We ran r²SCAN on r²SCAN+rVV10 geometries on intact adsorbed BuSH on bare, unpassivated (110) RuAl (adsorbate coverage of 1.00 per nm²) (remark: at best metastable, as a reacted form is lower) and found that its adsorbate-modified work function is 3.63 eV.
When a pair of neutral F and Ga atoms in vacuum (head-on impact, CM-frame energies, lowest electronic state obtained) is calculated with scalar-relativistic CCSD(T) (remark: not checked against measurements), the r_min at 1000 eV is 0.4079 angstrom and the r_min at 3000 eV is 0.2652 angstrom.